Calculated properties

[r²SCAN] amorphous InGaZnO4 (cooled at 3 K/ps), In atom (bonded to 5 O and 1 H; to 6 O without the defect; 2.06 Å from the defect) at an O vacancy holding one H (charge +1; as H on metal; the missing O was bonded to 2 In and 1 Zn; nearest metals Zn at 1.8 Å, In at 2.1 Å, In at 2.1 Å, Ga at 3.3 Å and Zn at 3.5 Å) (remark: such values missed their lab check, which had only other elements; a learned potential made the glass; the sign means little, as η is near 1): C_Q (e²qQ/h) of ¹¹⁵In = 71 MHz, ηQ = 0.90